{"formula": "Mn_3/InP(110) (clean surface)", "case": "lowest heaped or upright form", "xc": "r2SCAN+rVV10", "remark": "an atom lies within the surface", "shortest Mn-Mn distance within the cluster [Å]": 2.87, "shortest distance to a surface P atom [Å]": 2.37, "net Bader charge on the cluster [e]": 2.53, "net Hirshfeld spin moment on the cluster [μB]": 4.0, "adhesion energy against the free cluster frozen in this shape (positive if bound) [eV]": 6.97}